First-principles data

* Ca2PdH4 (100) (No. 139), 7.0 Å film: r2SCAN geometric slab thickness excluding atomic radii 6.030 Å, shortest interatomic distance 1.648 Å
* CsHO (110) (No. 62), 9.2 Å film: HSE06 geometric slab thickness excluding atomic radii 9.331 Å, shortest interatomic distance 0.959 Å
* LuHOSe (P21/m), (010) surface, 5.8 Å film: HSE06 geometric slab thickness excluding atomic radii 5.256 Å, shortest interatomic distance 0.963 Å
* Cs2SiH6 (110) (No. 225), 5.9 Å film: HSE06 geometric slab thickness excluding atomic radii 4.960 Å, shortest interatomic distance 1.581 Å
* K2MnH6 (110) (No. 225), 5.7 Å film: HSE06 geometric slab thickness excluding atomic radii 4.779 Å, shortest interatomic distance 1.633 Å
* AcOH (10-10) (No. 166), 7.2 Å film: PBEsol geometric slab thickness excluding atomic radii 6.408 Å, shortest interatomic distance 2.141 Å
* Sc2Mn2CSi2 (100) (No. 139), 5.7 Å film: r2SCAN (remark: doubtful) geometric slab thickness excluding atomic radii 4.316 Å
* ruthenium monohydride (RuH) (No. 225), (001) facet, 11.9 Å film: r2SCAN geometric slab thickness excluding atomic radii 10.79 Å, shortest interatomic distance 1.844 Å